First-principles data

| compound | system | functional | remark | alloy formation energy referenced to the corresponding ScSbSe2Te and ScSbSe2S sheets [meV/atom] |
|---|---|---|---|---|
| Sc2Sb2Se4TeS | atomically thin sheet | DFT (LDA) | doubtful: it includes the strain energy of another functional's geometry | -3.148 |